hexagonal 2H-MoTe2 (P63/mmc) with Te sites 2.08% occupied by Br (5.4×10²⁰ dopants/cm³), bulk layered crystal, periodic neutral dopants, undoped r2SCAN+rVV10 lattice, site symmetry m, no SOC by LAK on r²SCAN+rVV10 geometries (remark: not checked against measurements; another form is close in energy, and other methods may prefer it) → CBM weight on Br 0.7 %, Ec(minority spin) − Ec(majority spin) 0.028 eV